## GaN (space group P6_3mc), Cu interstitial at the perfect 1/3⟨11-20⟩(0001) screw dislocation, Burgers vector 1/3⟨11-20⟩, line along ⟨11-20⟩, core structure: shuffle set, in the middle of a six-membered ring, one defect per 12.7 Å of line
r2SCAN meta-GGA results
shortest bond length of Cu at the dislocation core in the +1 charge state: 1.81 Å
Löwdin Q(Cu), core site, charge state +1: 0.94 e
distance from the dislocation core center to the most stable site, q = +1: 1.7 Å
Voronoi excess volume, before segregation, of its most favourable core site at charge +1: 1.7 %